compound; case; theory; remark; result
H-covered Si(001)-2×1, strained by +1.5% in its plane; neutral Sn atom on Si's site, 2.44 nm² cell; r2SCAN+rVV10; -; "Hirshfeld charge of the Sn atom (in the top atomic layer) 0.16 e; Hirshfeld charge of the Sn atom (in the second atomic layer) 0.08 e; Hirshfeld charge of the Sn atom (in the third atomic layer (between the dimer rows)) 0.09 e; Hirshfeld charge of the Sn atom (in the third atomic layer (under a dimer row)) 0.08 e; Hirshfeld charge of the Sn atom (in the fourth atomic layer (between the dimer rows)) 0.09 e; Hirshfeld charge of the Sn atom (in the fourth atomic layer (under a dimer row)) 0.07 e"
gas-phase dissociation OEt⁺ (rearranged) → C2H5⁺ + O; parent molecule: ethoxyl radical; ωB97M-V//ωB97X-D3(BJ); not checked against measurements; dissociation energy at 0 K 5.74 eV
AlH(CH3)2Br* + TiBr3* -> Al(CH3)2Br* + TiHBr3* on Al-terminated Al3Ti (110); -; r2SCAN+rVV10//rev-vdW-DF2; "the same calculation in rev-vdW-DF2 missed its lab check; may include the slab's own magnetism; the program warned about an electronic state; the path may rise further; only an estimate, as no saddle converged; further bonds break past the saddle"; E_act vs. separately adsorbed reactants 0.72 eV
gas-phase reaction SiCl3(OtBu) → SiCl3(OH) + Me2C=CH2; -; PBE0-D3(BJ); not checked against measurements; "enthalpy of reaction at 298 K 70.6 kJ mol⁻¹; reaction entropy change at 298 K, 1 bar 186 J/(mol K)"